Simulation summary

DFT-PBE gives Pt10Li5K2 in Amm2, no. 38 a magnetic moment of 0.00 μB per atom. r²SCAN+rVV10 predicts that tetragonal Ni2BaAs2 has a magnetic moment of 0.00 μB per atom.